Computed values

crystal & space group & method & formation energy [eV atom⁻¹] \\
\hline
strontium lanthanum nickel oxide SrLaNi2O4 & I4/mmm, no. 139 & r²SCAN & -2.28 \\